{"formula": "reactant complex of the gas-phase reaction Ru(cyclo[CHCHCHCHN])(EtCp) + Si(OH)3(Si(OH)3) → Ru(Si(OH)3)(EtCp) + Si(OH)3(cyclo[NCHCHCHCH])", "case": "singlet; second reactant: a molecular model of an oxygen vacancy, which is an Si-Si bond; surface modeled: silica", "xc": "ωB97X-D3(BJ)", "Si–N distance (bond formed in the reaction) [Å]": 3.61, "MBO(Si–N) for the bond formed during the reaction": 0.00}
{"formula": "Si0.5Ge0.5(100), with OH on each dimer's Si and H on its Ge, on alternate sides of the row", "case": "reaction O-H* + InMe3 → O-InMe2* + CH4 (first ligand exchange), surface cell area 1.22 nm²", "xc": "transition-state theory on RPBE//r2SCAN+rVV10", "remark": "r2SCAN+rVV10 missed its lab check on barriers; one random arrangement of the alloy", "log10 of the gas-surface reaction rate in s⁻¹ per free site at a reactant gas pressure of 1 Torr and 100 °C": -10.7, "log10 of the gas-surface reaction rate in s⁻¹ per free site at a reactant gas pressure of 1 Torr and 200 °C": -8.6, "log10 of the gas-surface reaction rate in s⁻¹ per free site at a reactant gas pressure of 1 Torr and 300 °C": -7.2, "log10 of the gas-surface reaction rate in s⁻¹ per free site at a reactant gas pressure of 1 Torr and 400 °C": -6.3}
{"formula": "α-cristobalite SiO2(101) with 4.9 single silanols per nm²", "case": "reaction O-W(NtBu)2(NMe2)* + OH → O-W(NtBu)2(OH)* + NMe2 (ligand's substitution by a radical; following O-H* + W(NtBu)2(NMe2)2 → O-W(NtBu)2(NMe2)* + HNMe2; the grafted W is bonded to one O of the surface), 1.63 nm² cell", "xc": "HSE06-D3(BJ)//r2SCAN+rVV10", "remark": "not checked against measurements; the surface has already gained unpaired spins", "E_ads of the unreacted molecule (negative = bound) [eV]": -1.66}
{"formula": "clean monoclinic ZrO2(001)", "case": "ordered monolayer of the alcohol C4H10O (R-OH → RO* + H*, R = butyl, H* on a surface anion)", "xc": "BEEF-vdW on rev-vdW-DF2 geometries", "remark": "not checked against measurements; the surface may rebuild to a lower form; a small difference, which magnifies errors", "ΔE per added molecule (2.48 → 3.73 molecules/nm², ΔE < 0 favorable) [eV]": -1.2}
{"formula": "cubic NiAl", "sg": "Pm-3m", "case": "P randomly substituted for Al, Al-site fraction 12%, overall site fraction 6.1/100", "xc": "r2SCAN on PBEsol geometries", "estimated relative weight of Ni states in the Fermi-level PDOS [%]": 89, "estimated relative weight of Al states in the Fermi-level PDOS [%]": 8, "estimated relative weight of P states in the Fermi-level PDOS [%]": 3}
{"formula": "polar orthorhombic (Pca21) ZrO2 with Ba on 6.25% of the cation sites and Ta on 12.5% of the cation sites", "case": "stress-free, one quasi-random Zr26Ta4Ba2O64 cell, uniform polarization reversal with oxygen crossing the cation planes, through Pbcm", "xc": "HSE06 on r2SCAN+rVV10 geometries", "remark": "not checked against measurements", "barrier height for polarization switching [meV per formula unit]": 102.0}
{"formula": "amorphous SiOₓ with x = 1.75 (modelled as Si40O70)", "case": "reaction Si-Si + NH3 → Si-NH2 + H-Si of one molecule with one Si-Si bond, at one 2.3 Å bond picked for a low product, with the attacked Si bonded to 3 O and 1 Si, and the leaving Si to 3 O and 1 Si at angles of 110°, 110° and 111° to the bond", "xc": "transition-state theory on r2SCAN+rVV10", "remark": "not checked against measurements; the glass is a bond-switching model; other bonds change too; no tunnelling or back reaction", "log10 of the pre-exponential factor in s⁻¹ at 900 °C, including the zero-point contribution": 13.6}
{"formula": "monoclinic ScAl7N8", "sg": "Cm", "case": "Mo_{Sc} center, ordered alloy", "xc": "HSE06", "remark": "less sure for a partly filled d or f shell; a charge may not be stable; the host's gap may be too narrow", "charge-state transition level (-1/-2) under the CBM [eV]": 0.19}
{"formula": "aqueous [Y(H3SiO4)2(H2O)6]⁺ ion", "case": "dodecahedral, singlet, ligand bound by 2 O, protonated at O ×6; ligand, in any protonation state: silicate", "xc": "ωB97M-V/SMD//B3LYP-D4 with no outer waters", "Y partial atomic charge (IAO) [e]": 1.38, "avg. IAO charge on a bound H3SiO4 ligand [e]": -0.62, "average H2O ligand charge (IAO) [e]": 0.14, "highest IAO charge on any H atom [e]": 0.431}
{"formula": "the reaction Si2Cl6* → SiCl2SiCl3* + Cl* on Si-terminated IrSi(011) (axes b < a < c) precovered with 10.2 P per nm²", "case": "1.57 nm² cell", "xc": "rev-vdW-DF2", "remark": "the saddle has no imaginary mode on a rigid slab; DFT didn't follow the whole path", "r(Si···Cl) of the scissile bond in the transition structure [Å]": 3.04, "q_Bader(ads) at the TS [e]": -0.14, "ZPE correction to E_a,fwd [eV]": -0.02}
{"formula": "rhombohedral perovskite LaAlO3", "case": "N_{O} center, net magnetization 0 μB (q = +3), 1 μB (q = +2), metastable geometry for q = +2", "xc": "HISS", "remark": "it has rearranged away from the named sites; one charge is never the lowest (negative U); such values missed their lab check", "relaxation energy in charge state +3, from the equilibrium geometry of charge state +2 [eV]": 1.49, "Huang–Rhys S of the final charge state +3 after a vertical transition at the geometry of charge state +2": 44, "effective harmonic phonon energy of the q = +3 potential energy curve in the +3/+2 configuration coordinate diagram [meV]": 29, "effective harmonic phonon energy of the q = +2 potential energy curve in the +3/+2 configuration coordinate diagram [meV]": 30, "emission FWHM at 0 K for hole capture in charge state +2 [eV]": 0.57}
{"formula": "amorphous multicomponent oxide with In, Ga and Zn cations in a mole ratio of 1:4:1", "case": "O atom (bonded to 1 Ga and 2 Zn; 3.63 Å from the defect) at an O vacancy holding two H (charge 0; as two H on metals; the missing O was bonded to 1 In, 1 Ga and 1 Zn; nearest metals Zn at 2.1 Å, Ga at 2.2 Å, In at 2.6 Å, Ga at 2.8 Å and Zn at 3.1 Å)", "xc": "HSE06 on r2SCAN geometries", "remark": "such values missed their lab check; a learned potential made the glass", "¹⁷O C_Q [MHz]": -3.53}
{"formula": "wz-GaN:Mg,Zr with 8.33% Mg and 8.33% Zr as percentages of all cation sites", "case": "film orientation (0001), biaxial strain -2%, one Ga40Mg4Zr4N48 SQS, switching path: uniform, via layered hexagonal", "xc": "r2SCAN+rVV10", "remark": "this method missed its lab check; real films switch at far lower fields", "E_c (intrinsic, max. path slope, forward) [MV/cm]": 42.6, "homogeneous-switching coercive field from the path's steepest slope, backward [MV/cm]": 42.1}
{"formula": "stibnite Sb2S3", "sg": "Pnma", "case": "Pb_{Sb} center, 4c site, 6-fold coordinated by sulfur, average site–S distance 2.84 Å", "xc": "DD-RSH-CAM", "remark": "spin-orbit coupling matters here, and is left out; this method missed its lab check", "charge-state transition level (+1/-1) referenced to the VBM [eV]": 0.44, "charge-state transition level (+1/-1) under the CBM [eV]": 1.37}
{"formula": "GeSe in the amorphous state", "case": "reaction Ge-Ge + NH3 → Ge-NH2 + H-Ge of one molecule with one Ge-Ge bond, at the bond giving the lowest saddle point located", "xc": "rev-vdW-DF2 on r2SCAN+rVV10 geometries", "remark": "barely checked against measurements; a learned potential made the glass; probably about 0.2 eV too low, to judge by coupled cluster on molecules", "activation energy relative to the molecule's lowest-energy state next to the bond [eV]": 1.11}
{"formula": "RhOCp adsorbed on Rh(100)", "xc": "optB88-vdW//rev-vdW-DF2", "remark": "the same calculation in rev-vdW-DF2 missed its lab check; a bond is so stretched that an adsorbate may be little more than its pieces", "E_form using solid Rh and CH4, H2O and H2 gases as references [eV]": 4.61}